Calculated properties

low-density amorphous InGaZnO4 (5.53 g/cm³), O atom (bonded to 1 In, 1 Ga and 2 Zn; 3.28 Å from the defect) at an O vacancy holding one H (charge -1; as H on metal; the missing O was bonded to 2 In and 1 Zn; nearest metals Zn at 1.7 Å, In at 1.7 Å, In at 2.3 Å, Zn at 3.2 Å and In at 3.3 Å) by r2SCAN meta-GGA (remark: such values missed their lab check; a learned potential made the glass; metals trap two of the electrons, and in HSE06 such forms are almost never as stable as charge +1) -> quadrupole coupling C_Q of ¹⁷O 2.33 MHz, field-gradient asymmetry η 0.78